- I2OTa [C2/m, monoclinic], ultrathin sheet, 2-layer stack: rVV10 electron affinity χ 4.22 eV
- MgScNi [P4/mmm], (110) surface, 9.0 Å film: TASK vacuum work function 3.31 eV
- N2SbU2 [I4/mmm, tetragonal], (100) slab, 5.7 Å thick film: PBEsol+D3(BJ)-ATM vacuum work function 3.01 eV
- Cr2SnSi3 [C2]: r²SCAN (remark: doubtful: the cell and its end members may not have kept one structure) ΔE_mix vs. Fddd CrSi2 and Fddd CrSn2 309.9 meV atom⁻¹
- strontium copper oxide (SrCu2O3) [Cmmm, orthorhombic], point defect Zn_Cu, substituted fraction x = 1/12: GGA-PBEsol near-Fermi-level density of states (DOS, window half-width ≈ 0.4 eV) 0.292 states/eV per atom
- hafnium zirconium titanium telluride (HfZr2TiTe8) [P2/m, monoclinic]: optB86b-vdW near-Fermi-level density of states (DOS, window half-width ≈ 0.4 eV) 0.414 states/eV per atom
- NbAu2 [P6/mmm], Ge substituting for Au, 1 in 18: HSE substitution energy E_sub 0.83 eV
- Pd4Ni2Ge2Si [Amm2], Ir substituting for Pd (site 1 of 3), 1 in 16: optB88-vdW (remark: doubtful: it includes the strain energy of another functional's geometry) substitution energy E_sub 0.66 eV
- SrRhGe3 [I4mm], neutral Ge-on-Rh antisite, 25-atom cell: LAK near-Fermi-level density of states (DOS, window half-width ≈ 0.4 eV) 0.323 states/eV per atom
- potassium gold bromide (KAuBr3), (100) thin film, thickness t ≈ 11 Å (ordered-cell indices): GGA-PBEsol ionization energy 5.38 eV
- Y2HfZrN4 [P2/m], neutral Hf-on-Zr antisite, 64-atom cell: r²SCAN (remark: doubtful) near-Fermi-level density of states (DOS, window half-width ≈ 0.4 eV) 0.260 states/eV per atom
- GeMg2P4Pb [I-4, tetragonal]: r²SCAN volume 24.1 A^3/atom
- lithium strontium niobium oxide (LiSr4Nb3O12) [Im-3m, cubic]: LDA calculated energy band gap 2.41 eV
- NbW8 [I4/mmm]: MACE-MPA-0 (machine-learned potential) E_form -0.04 eV per atom
- Sr2Pt3NiAl4 [P-4m2]: r²SCAN near-Fermi-level density of states (DOS, window half-width ≈ 0.4 eV) 0.500 states/eV per atom
- strontium nickel copper silicide (SrNiCuSi) [R3m, rhombohedral], (11-20) slab, 10.1 Å thick film: HSE calculated energy band gap 0.00 eV
- As4Ga4In3P3 [R3m, rhombohedral], point defect Cd_In (next to 4 As), substituted fraction x = 1/9: HSE calculated largest energy gap near the Fermi level 0.442 eV, calculated energy gap between occupied and unoccupied states 0.000 eV
- silver nickel gallium fluoride (AgNi2GaF8) [Cmmm, orthorhombic], point defect V_F⁰ (4-fold site), 24-atom cell, μ_i = μ_i(pure element): r²SCAN defect formation energy 3.55 eV
- Cd3MgSeTe3 [P3m1, trigonal]: GGA-PBEsol volume 32.4 A^3/atom
- AlB2-type vanadium diboride [P6/mmm, hexagonal], point defect S_B, substituted fraction x = 1/16: WC near-Fermi-level density of states (DOS, window half-width ≈ 0.4 eV) 0.548 states/eV per atom
- intermetallic Pt2Cu [Cmcm, orthorhombic], (001) slab, 5.8 Å thick film: rMS-RPBEl near-Fermi-level density of states (DOS, window half-width ≈ 0.2 eV) 1.241 states/eV per atom
- LaCo2BP [I4mm]: GGA-PBEsol near-Fermi-level density of states (DOS, window half-width ≈ 0.4 eV) 0.621 states/eV per atom
- Hg6SeTe5 [Pm, monoclinic]: r²SCANh calculated energy gap between occupied and unoccupied states 0.184 eV
- Hf2Zr3N4 [P-3m1], (10-11) surface, 8.2 Å film: LDA (remark: doubtful: it includes the strain energy of another functional's geometry) surface energy 2.59 J/m²